Simulation summary

Task: estimate the DFT-PBEsol result for a neutral Ge-site vacancy (V_Ge) (site 4 of 4) in Ge₄Si₃C [R3m, rhombohedral] (32-site supercell, all Δμ = 0 relative to the elemental phases).
Answer: formation enthalpy 1.64 eV

Task: estimate the DFT-r2SCAN result for the neutral C interstitial (Cᵢ) in B27 titanium monosilicide (Ti-rich limit, 32-atom supercell).
Answer: formation enthalpy 1.69 eV